Zn4TeS3 (space group I-42m), start: r²SCAN by GW (G₀W₀@r2SCAN) → calculated Eg 2.99 eV
Na4AlSi7ON11 (space group P1) by r²SCAN → calculated Eg 4.46 eV
Zr6Hg2O (space group Fm-3m) by r²SCAN → calculated Eg 0.00 eV
As2 Mg4 O9 (space group No. 165) by G0W0 with spin-orbit coupling → calculated Eg 6.59 eV